Computed values

At the optB88-vdW level, AuIn5Se8 (F-43m) shows a density of states within about 0.4 eV of the Fermi level of 0.266 states/eV per atom.
At the DFT (PBE) level, YNbO4 (P-4m2) shows a lowest optical phonon at the zone centre (negative if imaginary) of -199.9 cm⁻¹.
According to DFT (PBE), In2Ga2Sb3P (R3m) (uniaxially strained by +3% along [11-20]) has a lattice constant a of 4.444 Å, a lattice constant c of 42.84 Å, a density of 5.100 g/cm³, a mean distance to the nearest neighbour of 2.630 Å, a shortest distance from In to its first shell of neighbours of 2.662 Å and a longest distance from In to its first shell of neighbours of 2.887 Å.
At the DFT (PBE) level, K4NaAgCl6 (Cmmm) (under +1.12% shear between [010] and [001]) (remark: doubtful) shows a hole mass (harmonic mean over directions) of 1.905 m_e.
At the AM05 level, Mn4InAlB4 (Cmmm) (ferromagnetic configuration) shows a magnetic moment of 0.00 μB per atom.
At the DFT (PBEsol) level, CdTe (P63/mmc) (remark: doubtful) shows a density of states within about 0.2 eV of the Fermi level of 0.220 states/eV per atom.
At the DFT (PBE) level, an isolated sheet of Bi2Te3 shows a calculated band gap of 0.92 eV.
At the DFT (PBE) level, cubic perovskite LaAlO3 (under +2.25% shear between [001] and [110]) shows a lowest optical phonon at the zone centre (negative if imaginary) of 121.8 cm⁻¹.